We ran PBEsol on r2SCAN geometries on Si diffusing by the vacancy mechanism in ruthenium aluminide (Pm-3m) (Si substituting for Ru together with an Ru vacancy as the initial state, whose lowest-energy solute-vacancy complex places Si on an Al site) (remark: the same calculation in r2SCAN missed its lab check) and found that its activation energy of diffusion at a fixed vacancy concentration is 0.94 eV.